When a S interstitial defect in ZrSi2 (space group Cmcm) (ground-state configuration, S substitutes on the Si sublattice and kicks the Si atom out, 3 Si + 4 Zr nearest neighbours, Si atoms displaced from ideal positions) is calculated with DFT-r2SCAN, the vibrational energy ħω of S in the fixed host (lowest of three modes) is 24 meV, the vibrational energy ħω of S in the fixed host (middle of three modes) is 25 meV and the vibrational energy ħω of S in the fixed host (highest of three modes) is 31 meV.